{"compound": "CMn2", "space_group": "C2/m", "system": "spins parallel", "method": "MGGAC", "calculated bandgap energy [eV]": 0.00}
{"compound": "LaYSbAs", "space_group": "R3m", "method": "HSE06", "volume [Å³ per atom]": 29.5}
{"compound": "V3O", "space_group": "I-42m", "method": "PET-OMAD-S (machine-learned potential)", "volume [Å³ per atom]": 11.1}
{"compound": "Cr5Ni3", "space_group": "Cmmm", "method": "MACE-MPA-0 (machine-learned potential)", "polycrystalline shear modulus in the Voigt-Reuss-Hill approximation [GPa]": 79.31, "Young's modulus E in the Hill approximation [GPa]": 208.4, "νH": 0.314, "aggregate compressional wave velocity VP [km/s]": 6.045, "aggregate shear-wave velocity VS [km/s]": 3.150, "Debye temperature ΘD from the average sound velocity [K]": 467.3}
{"compound": "CuF2", "space_group": "Cmce", "system": "on the lattice of AuF2", "method": "r2SCAN+D3(BJ)+SOC", "net spin moment [μB/atom]": 0.33}
{"compound": "Cd3ZnS3Te", "space_group": "P3m1", "method": "HSE06", "calculated smallest valence-to-conduction band gap at the same k-point [eV]": 0.624}
{"compound": "CaV3O8", "space_group": "P21/m", "method": "r²SCAN", "maximum spin magnetic moment on a single atom [μB]": 0.913}
{"compound": "CaAuO2", "space_group": "Cmmm", "method": "SevenNet-0 (machine-learned potential)", "formation energy from the elements [eV atom⁻¹]": -1.52}